DFT results

formula, space group, case, theory, ionization potential [eV]
BaSeS, #9, "(010) facet, 7.2 Å film", DFT-PBEsol, 3.73
theta-alumina, -, "(110) facet, 8.5 Å film", DFT (LDA), 6.73